- 4H-silicon carbide, beryllium-sulfur pair (Be_Si–S_C), 4H polytype, charge 0, on the C site with 4 Si at 1.89 Å and the Si site with 4 C at 1.89 to 1.90 Å, atom: Be with 3 C at 1.83 to 1.84 Å and 1 S at 2.12 Å, part of the defect: r2SCAN ΔSCF (remark: such values missed their lab check, which had only other elements; functionals differ on Be's initial-state shifts) Be 1s initial-state CLS vs. Be_Si (q = -2) 1.04 eV, final-state screening term in ΔEB(Be 1s) relative to Be_Si(q = -2) 0.13 eV